Simulation summary

MoB4 (space group Immm), (110) surface, 5.1 Å film by LDA (remark: doubtful: it includes the strain energy of another functional's geometry) => surface energy 2.4 J/m²
galena (PbS) (space group Fm-3m), (110) face, 8.3 Å thick film by PBE => electron affinity 3.3 eV; vs measured: PbS (Fm-3m): electron affinity 4.6 eV (300 K)
Sn₂ZrHfN₄Cl₄, 2D form by BLYP => energy of mixing from ZrSnN2Cl2 and HfSnN2Cl2 as such sheets 0.252 meV/atom
nickel silicide (NiSi₂) (space group Fm-3m), (111) face, 18.9 Å thick film by PBE => calculated band gap 0.0 eV
titanium chromium phosphide (TiCrP) (space group P-62m), (10-10) face, 11.1 Å thick film by r2SCAN (remark: doubtful) => work function 4.0 eV
In2PSb (space group R3m), (11-20) surface, 8.9 Å film by PBE => ionization energy 4.8 eV
Al₃GaAs₃Sb (space group Cm), (010) face, 4.1 Å thick film by LDA => mean distance to the nearest neighbour 2.412 Å, distance between the film's outermost nuclei 3.041 Å, shortest distance between two atoms 2.383 Å
zirconium iron palladium silicide (ZrFePdSi₂) (space group I-4m2), (100) face, 3.9 Å thick film by PBE+rVV10L (remark: doubtful: it includes the strain energy of another functional's geometry) => surface energy 2.2 J/m²
FePtNi (space group P3m1) by PBEsol => density of states within about 0.2 eV of the Fermi level 0.864 states/eV per atom, mean Fermi velocity 4.040 10⁵ m/s, spin polarisation near the Fermi level -57.59 %, largest spin moment on one atom 2.775 μB
LaAgSb2 (space group P4/nmm) by r2SCAN (remark: doubtful) => density of states within about 0.4 eV of the Fermi level 0.238 states/eV per atom
Pt₂GeSi (space group P2₁/m) by PET-OMat-S (machine-learned potential) => formation energy -0.6 eV per atom
intermetallic LiHg₂Bi (space group Fm-3m), neutral vacant Li site, 32 atoms per supercell, pure elements as reference by PET-MAD-S 1.6 (machine-learned potential) => formation energy 0.8 eV
BiSnSbTe₄ (space group R3m) by rVV10 => volume 35 Å³ per atom
half-Heusler LaPtBi (space group F-43m) by PBE => volume 29 Å³ per atom
2H-GaAgO₂ (space group P6₃/mmc) by PBEsol => lattice constant a 2.988 Å, lattice constant c 12.34 Å
Ge₂Sb₂S₅ (space group P-3m1), 2D form, 2-layer by HSE06@PBE => calculated band gap 0.8 eV
chromium gallium aluminum carbide (Cr₄GaAlC₂) (space group P-6m2), Cd replacing Al, 1 out of 4 by revPBE => density of states within about 0.4 eV of the Fermi level 0.858 states/eV per atom
titanium tantalum aluminum carbide (TiTaAlC) (space group P-3m1), Si replacing Al, 1 out of 8 by PBEsol => density of states within about 0.4 eV of the Fermi level 0.313 states/eV per atom
Pb4SnSe4Te (space group R3m) by PET-OMat-S (machine-learned potential) => bulk modulus 39 GPa
rock-salt HfN (space group Fm-3m), neutral native N interstitial, 32-atom host supercell, Hf-rich regime by rVV10 (remark: doubtful: it includes the strain energy of another functional's geometry) => formation energy 7.1 eV
zinc-blende HfC (space group F-43m), neutral Cu interstitial, 32-atom host supercell, C-rich regime by AM05 (remark: doubtful: it includes the strain energy of another functional's geometry) => formation energy -0.9 eV
MoSSe (space group Imm2), 2D form, 2-layer by PBE+D3(BJ) (remark: doubtful) => electron effective mass 0.76 electron masses
hafnium zirconium carbide (HfZrC₂) (space group R-3m), Ti replacing Hf, 1 out of 7 by PBE => lattice constant a 3.296 Å, lattice constant c 16.14 Å, mean distance from the doped site to its 6 nearest neighbours 2.281 Å, change in volume per atom -1.180 %
hafnium zirconium oxide (HfZrO₄) (space group Pc), (010) face, 15.7 Å thick film by LDA => calculated smallest direct gap 3.625 eV